{"formula": "Sr4ScV3O12", "sg": "Im-3m", "xc": "r²SCAN", "density ρ [g/cm³]": 5.21, "formation energy with respect to competing phases [meV/atom]": 41, "E_coh per atom [eV atom⁻¹]": 6.10, "density of states at the Fermi energy [per eV per atom]": 0.19}
{"formula": "AgPd6V", "sg": "Fm-3m, no. 225", "xc": "r²SCAN", "density ρ [g/cm³]": 10.96, "formation energy with respect to competing phases [meV/atom]": 67, "E_coh per atom [eV atom⁻¹]": 4.14, "density of states at the Fermi energy [per eV per atom]": 1.07}
{"formula": "BaSnMoO6", "sg": "P312", "xc": "r²SCAN", "density ρ [g/cm³]": 5.27, "formation energy with respect to competing phases [meV/atom]": 166, "E_coh per atom [eV atom⁻¹]": 5.41}
{"formula": "HfLaSbO6", "sg": "Pna21, no. 33", "xc": "r2SCAN+rVV10", "density ρ [g/cm³]": 7.43, "formation energy with respect to competing phases [meV/atom]": -9, "E_coh per atom [eV atom⁻¹]": 6.48}